DFT results

Within r2SCAN+U shifted to the HSE06 gap, Fe2(O2)F5 in Imma is found to have a zero-frequency electronic refractive index of 2.47 and a real refractive index (589 nm) of 1.17.